Hf6ZrCN6 in R3m, rhombohedral was studied in r2SCAN+SOC, where its DOS near EF (about ±0.4 eV) equals 0.266 states/eV per atom. Within M05-2X, a vanadium atom occupying a titanium lattice site in Sr2TiO3F2 in P4/nmm, tetragonal (with 25% vanadium) is found to have a net spin magnetic moment per cell of 1 μ_B and a largest local magnetic moment (spin contribution) of 0.969 μ_B. The (11-20) surface of InAlAsSb in R3m (10.8 Å film) was studied in LDA, where its ionisation energy equals 4.9 eV. NiIn5 in I4/mcm, tetragonal was studied in HSE, where its DOS near EF (about ±0.4 eV) equals 0.280 states/eV per atom.